With r²SCAN+rVV10, we obtain for monoclinic ZrO2 (P21/c) alloyed with Y and Ta at 6.25% and 6.25% of the metal sites, respectively (clamped to the polar phase's (001) plane at -2% biaxial strain, in its own lowest orientation, one quasi-random Zr28Y2Ta2O64 cell) an effective coordination number of Y of 6.7, an average bond length of Y of 2.230 Å, an effective coordination number of Zr of 6.6, an average bond length of Zr of 2.123 Å, an effective coordination number of Ta of 6.5 and an average bond length of Ta of 2.030 Å.

With r²SCAN+rVV10, we obtain for t-phase Hf0.5Zr0.5O2 (P42/nmc) with 6.25% Y (cation-site basis) and 1.56% compensating O vacancies (O-site basis) (clamped to the polar phase's (111) plane at -1% biaxial strain, in its own lowest orientation, one quasi-random Hf15Zr15Y2O63 cell) (remark: the tetragonal cell is distorted, and is tetragonal only on average) an effective coordination number of Y of 7.6, an average bond length of Y of 2.309 Å, an effective coordination number of Hf of 6.6, an average bond length of Hf of 2.130 Å, an effective coordination number of Zr of 6.8 and an average bond length of Zr of 2.153 Å.

With r²SCAN+rVV10, we obtain for antipolar orthorhombic (Pbca) HfO2 with Y on 6.25% of the cation sites and compensating vacancies on 1.56% of the O sites, with the dopants filling adjacent cation planes in turn, normal to the polar phase's b axis (stress-free, Hf30Y2O63 cell) an effective coordination number of Y of 6.4, an average bond length of Y of 2.257 Å, an effective coordination number of Hf of 6.7, an average bond length of Hf of 2.131 Å, an effective coordination number of O of 3.4 and an average bond length of O of 2.134 Å.

Calculations on antipolar orthorhombic (Pbca) ZrO2 doped with 6.25 cat.% Y, charge-compensated by oxygen vacancies on 1.56% of the O sites (clamped to the polar phase's (111) plane at +1% biaxial strain, in its own lowest orientation, one quasi-random Zr30Y2O63 cell) with r²SCAN+rVV10 yield an effective coordination number of Y of 6.4, an average bond length of Y of 2.270 Å, an effective coordination number of Zr of 6.7, an average bond length of Zr of 2.154 Å, an effective coordination number of O of 3.4 and an average bond length of O of 2.157 Å.

Calculations on t-phase Hf0.5Zr0.5O2 (P42/nmc) with 18.8% Y (cation-site basis) and 4.69% compensating O vacancies (O-site basis) (stress-free, one quasi-random Hf13Zr13Y6O61 cell) with r²SCAN+rVV10 (remark: the tetragonal cell is distorted, and is tetragonal only on average; nearer to cubic than to tetragonal) yield an effective coordination number of Y of 7.3, an average bond length of Y of 2.322 Å, an effective coordination number of Hf of 6.8, an average bond length of Hf of 2.137 Å, an effective coordination number of Zr of 6.8 and an average bond length of Zr of 2.157 Å.

Calculations on monoclinic (P21/c) Hf0.5Zr0.5O2 with Y on 12.5% of the cation sites and compensating vacancies on 3.12% of the O sites (clamped to the polar phase's (001) plane at +2% biaxial strain, in its own lowest orientation, one quasi-random Hf14Zr14Y4O62 cell) with r²SCAN+rVV10 yield an effective coordination number of Y of 6.6, an average bond length of Y of 2.273 Å, an effective coordination number of Hf of 6.5, an average bond length of Hf of 2.119 Å, an effective coordination number of Zr of 6.5 and an average bond length of Zr of 2.136 Å.

Calculations on polar orthorhombic (Pca21) ZrO2 with Y on 12.5% of the cation sites and compensating vacancies on 3.12% of the O sites, with the dopants filling adjacent cation planes in turn, normal to the polar phase's a axis (stress-free, Zr28Y4O62 cell) with r²SCAN+rVV10 (remark: the polar phase is strongly distorted) yield an effective coordination number of Y of 6.8, an average bond length of Y of 2.286 Å, an effective coordination number of Zr of 6.6, an average bond length of Zr of 2.143 Å, an effective coordination number of O of 3.4 and an average bond length of O of 2.156 Å.